Computed values

Formula & Space group & System & Functional & Remark & Result \\
\hline
reaction MoO2(acac)2* → MoO2(acac)* + acac* on Mo(110) precovered with 1.1 acac per nm² & - & 1.75 nm² cell, acac: acetylacetonate & harmonic transition-state theory on rev-vdW-DF2 & this method missed its lab check on clean surfaces' barriers; the barrier may be far too high, as the path may not begin at the reactant's lowest pose; the search may have missed a lower arrangement of the layer; may be too fast, as any rise to the separated fragments isn't counted & log₁₀ of the reaction probability per gas-surface collision at 300 °C, without blocking by the layer 0.0 \\
amorphous In-Ga-Zn oxide (In:Ga:Zn = 5:1:6) & - & Zn atom (bonded to 5 O; 3.95 Å from the defect) at interstitial H (charge +1; as a hydroxyl; nearest metals Zn at 2.4 Å, Ga at 2.6 Å, Zn at 2.6 Å, Zn at 2.7 Å and In at 2.8 Å) & HSE06 on r²SCAN geometries & such values missed their lab check; a learned potential made the glass; the sign means little, as η is near 1 & C_Q (e²qQ/h) of ⁶⁷Zn 15.0 MHz \\
fluorinated ZnO(10$\bar{1}$0) (wurtzite) with F at 11.9 per nm² & - & Cl atom (bonded to Hf; Cl-Hf 2.33 Å) of intact adsorbed HfCl4, coverage 0.75 per nm² & r²SCAN+rVV10 & the surface is metastable, as it has a lower form; at best metastable, as a reacted form is lower; a bond of the surface opens & vertical distance above the highest heavy atom of the adsorbate-free surface 2.6 angstrom \\
hafnium silicide (HfSi$_2$) & Cmcm & - & RPBE on rescaled r²SCAN geometries & not checked against measurements & ballistic conductance per cross-sectional area of the bulk crystal for [001] transport at room temperature 0.429 ×10¹⁵ S/m² \\
manganese-doped 2H-WSe$_2$ (P63/mmc) at a doping level of 6.7×10²⁰ atoms/cm³ (4.17% W-site substitution) & - & bulk layered crystal, periodic array of neutral dopants, at the undoped r2SCAN+rVV10 lattice, site symmetry mm2, no spin-orbit coupling & LAK on r²SCAN+rVV10 geometries & not checked against measurements; another form is close in energy, and other methods may prefer it; the valence band edge is ill-defined & change in energy with doping of the lowest level split from the top of the valence band, for majority spin -0.217 eV; spectral wt. (lowest VB-edge sublevel, maj. spin) 57 %; energy of the second-lowest majority-spin VBM-derived level relative to the undoped VBM 0.222 eV; spectral weight of the next-to-lowest majority-spin level formed by the splitting of the top of the valence band 25 %; shift on doping of the third-lowest level into which the valence band edge splits, majority spin 0.680 eV; spectral weight of level 3 (third-lowest in energy) of the split valence band edge, majority spin 13 % \\
the reaction Zr(CH3)I3* + H* → ZrI3* + CH4* on Al-terminated D023-ZrAl3(110) & - & - & harmonic transition-state theory on r²SCAN+rVV10//rev-vdW-DF2 & the same calculation in rev-vdW-DF2 missed its lab check on barriers & log10 of the forward rate coefficient in s⁻¹ per surface site at 200 °C, for unit coverages of the reactants 3.1; log10 of the forward rate coefficient in s⁻¹ per surface site at 300 °C, for unit coverages of the reactants 4.9; log10 of the forward rate coefficient in s⁻¹ per surface site at 400 °C, for unit coverages of the reactants 6.2; log10 of the reverse rate constant in s⁻¹ at 300 °C, per site at unit coverages 4.6 \\
P42/mnm SnO$_2$ containing 5.7×10²⁰ P atoms/cm³ in place of 2.08% of the Sn atoms & - & periodic array of neutral dopants, at the undoped r2SCAN lattice, no spin-orbit coupling & LAK on r²SCAN geometries & not checked against measurements & Fermi level relative to the conduction band minimum in the rigid-band model of the undoped host with the same number of electrons 0.861 eV; D(E$_F$) for rigid bands of the pure host at matched electron density 1.2e+21 per eV per cm³ \\
amorphous In-Ga-Zn oxide (In:Ga:Zn = 1:4:1) & - & Ga atom (bonded to 4 O at 1.81 to 1.90 Å) (the lower in coupling of 2 such), defect-free, quenched sample 5 & r²SCAN with semicore states & such values missed their lab check; a learned potential made the glass & ⁷¹Ga quadrupole coupling constant (C_Q) 10.7 MHz \\
Si$_2$N$_2$O & Cmc2$_1$ & aluminum-on-silicon substitution adjacent to a phosphorus-on-silicon substitution (Al$_\text{Si}$–P$_\text{Si}$), charge -1, spin 1/2, about C1 symmetry, nucleus: N with 2 Si at 1.69 to 1.70 Å and 1 P at 1.89 Å, 1.89 Å from the atom with the most spin & r²SCAN on HSE06 geometries & this charge is never the stable one & ¹⁴N NQCC -2.36 MHz; integrated spin magnetization in the atom's Voronoi volume 0.221 electrons \\
Ga$_2$O$_3$ in the amorphous phase & - & O atom (bonded to 3 Ga; 3.10 Å from the defect) at interstitial H (charge +1; as a hydroxyl; nearest metals Ga at 2.4 Å, Ga at 2.5 Å, Ga at 3.0 Å, Ga at 3.1 Å and Ga at 3.2 Å) & DFT (r2SCAN) & not checked against measurements; a learned potential made the glass; without the cell's charged background, about 0.2 eV higher per unit of positive charge; with the core hole its sign may differ & initial-state contribution to the O 1s binding energy shift from the average over O atoms in the defect-free film 0.04 eV; O 1s binding energy shift in the initial-state approximation, relative to the same atom without the defect 0.12 eV \\
non-passivated (11$\bar{2}$0) surface of 4H-SiC & - & C atom (in CH3; bonded to 3 H, and to C of the surface) of reacted InMe3 (split into CH3In (on C and Si), CH3 (on Si) and CH3 (on C)), coverage 0.93 per nm² & r²SCAN ΔSCF on r²SCAN+rVV10 geometries & not checked against measurements; other products may be lower & C 1s core-level shift relative to C bonded to 3 H and In in gas-phase InMe3 0.58 eV; ground-state (initial-state) contribution to the C 1s binding-energy shift relative to C bonded to 3 H and In in gaseous InMe3 1.97 eV; final-state contribution to the C 1s core-level shift vs. C bonded to 3 H and In in gas-phase InMe3 -1.39 eV \\
amorphous In-Ga oxide (In:Ga = 1:2) & - & H atom (neighbours Ga at 1.55 Å (which has 3 O); nearest O at 2.48 and 2.69 Å) at an O vacancy holding two H (charge 0; as two H on metals; the missing O was bonded to 3 Ga; nearest metals Ga at 1.9 Å, Ga at 2.3 Å, Ga at 2.7 Å, Ga at 3.0 Å and Ga at 3.3 Å) & LAK on r²SCAN geometries & such values missed their lab check, which had only other elements; a learned potential made the glass; includes a lasting rearrangement of the glass & ²H C_Q 0.083 MHz; η$_Q$ 0.05 \\